DFT results

crystal	space group	system	theory	result
Ag3Cu3Ta2Te8	R3m	temperature: 300	Boltzmann equation in PET-MAD, on a structure that the potential relaxed and DFT didn't	orientationally averaged κph at T = 300 K from the BTE with MLIP force constants 1.22 W/(m·K); lattice contribution to the thermal conductivity at 300 K, maximum over all directions (Boltzmann transport, machine-learnt potential) 1.42 W/(m·K); κL along the lowest-κ direction at 300 K (MLIP, BTE) 1.12 W/(m·K); lattice thermal conductivity anisotropy ratio κ_max/κ_min at 300 K (BTE, machine-learned potential) 1.27; Tr(κL)/3 of the isotope-pure crystal at 300 K from the phonon Boltzmann equation with an ML interatomic potential 1.22 W/(m·K); average phonon linewidth as a percentage of frequency at 300 K from a BTE calculation with a machine learning potential (MLP) 3.20 %
Zn2SnSb2I2	P-4m2, tetragonal	temperature: 600, bands: hse06, carriers: electrons, doping: 19	perturbation theory (r2SCAN)	electronic contribution to the dielectric constant as entered in AMSET 8.0